First-principles data

HISS run on an O vacancy with added N near the interface of amorphous HfO2 on amorphous InGa3Zn2O8, 0.7 Å into the amorphous InGa3Zn2O8 from interface 1 (remark: one site in one model; includes a wider rearrangement of the stack; the same calculation in HSE06 missed its lab check) finished: thermodynamic charge-state transition energy (+4/+3) measured from the valence band top of amorphous InGa3Zn2O8 = 2.58 eV
HSE06 run on V_O–2H complex near the interface of a-Al2O3 on a-InGa3Zn2O8, 1.1 Å into the amorphous InGa3Zn2O8 from interface 1 (remark: one site in one model; one charge is only metastable; the glass itself may hold the carrier; includes a wider rearrangement of the stack; this method missed its lab check) finished: thermodynamic charge-state transition energy (+2/0) measured from the valence band top of amorphous InGa3Zn2O8 = 3.59 eV